Task: estimate the r2SCAN+rVV10 result for the (100) surface of HgIn4Te2Se in P2/m (ending in HgSe over 2 In and, on the other side, ending in 2 In over 2 Te).
Answer: avg. surface energy γs 0.49 J/m2 and half the trace of the mean surface stress tensor (tensile positive) 0.4 N/m

Task: estimate the r2SCAN+U result for the (100) ZnCoCr4O8 surface in F-43m (top layer half a plane of Zn, then 2 O).
Answer: avg. surface energy γs 1.77 J/m2, occupied surface-state level above the bulk VBM 0.62 eV, depth of empty surface states below the conduction band minimum 0.44 eV and half the trace of the mean surface stress tensor (tensile positive) -0.7 N/m

Task: estimate the r2SCAN+rVV10 result for the (110) BaAs3 surface in C2/m (top layer half a plane of As, then As and, on the other side, top layer half a plane of As, then Ba).
Answer: avg. surface energy γs 0.72 J/m2 and half the trace of the mean surface stress tensor (tensile positive) 0.9 N/m

Task: estimate the r2SCAN meta-GGA result for the (001) surface of Mg5In5Ga2 in C2/m (ending in Mg2In over InGa2 and, on the other side, ending in MgIn2 over Mg2In).
Answer: avg. surface energy γs 0.64 J/m2 and half the trace of the mean surface stress tensor (tensile positive) 1.5 N/m